{"formula": "clean Ag(111)", "case": "etch step CHF3(g) → CHF2 (on 1 Ag) + F (on 3 Ag) (CHF3 breaking its C-F bond), 1.15 nm² cell", "xc": "r2SCAN+rVV10", "QTAIM charge of the reacting Ag atom in the transition state [e]": 0.12, "QTAIM charge of the reacting C atom in the transition state [e]": 1.42, "QTAIM charge of the reacting F atom in the transition state [e]": -0.70}
{"formula": "bare (100)-oriented MgO surface", "case": "ordered monolayer of the sulfonic acid C10H5F17O3S (R-SO3H → RSO3* + H*, R = 1H,1H,2H,2H-perfluorodecyl, H* on a surface anion), 3.79 molecules per nm², 2 per cell", "xc": "rev-vdW-DF2", "remark": "not checked against measurements", "per-molecule reaction energy ΔEr (from the uncoated surface and gaseous reactant, ΔEr < 0 favorable) [eV]": -2.77, "reaction energy per unit area relative to the uncoated surface and gas-phase molecules (negative = favorable) [eV/nm²]": -10.5}